First-principles data

r²SCAN predicts that an O vacancy near the interface of amorphous Al2O3 on β-Ga2O3(-201) (3.4 Å into the amorphous Al2O3 from interface 1, at a site bonded to 3 Al) (remark: one site in one model; shallow levels aren't counted; a lower structure may be missing) has a stable charge across the gap of β-Ga2O3 of 2 e.